According to transition-state theory on ωB97M-V//r2SCAN+rVV10, the reaction Mo(cht)(CO)3 → Mo(cht)(CO)2* + CO (Mo(cht)(CO)3 = tricarbonyl(cycloheptatriene)molybdenum) on a-HfO2 with an OH site density of 6.7 sites/nm² (surface cell area 1.19 nm², p = 10 Pa) (remark: r2SCAN+rVV10 missed its lab check on sticking probabilities; one patch of a glass that a learned potential made; the saddle may be that of another motion) has a log10 of the net rate per site in s⁻¹, ignoring competing reactions (150 °C) of -5.8, a log10 of the net rate per site in s⁻¹, ignoring competing reactions (250 °C) of -5.0, a log10 of the net rate per site in s⁻¹, ignoring competing reactions (350 °C) of -4.6 and a log10 of the net rate per site in s⁻¹, ignoring competing reactions (450 °C) of -4.3.